HISS predicts that KPbF2Br (space group Cmcm) has a calculated smallest direct gap of 5.717 eV.

HISS+SOC gives RhSbSe4 (space group C2/m) a calculated smallest direct gap of 1.251 eV.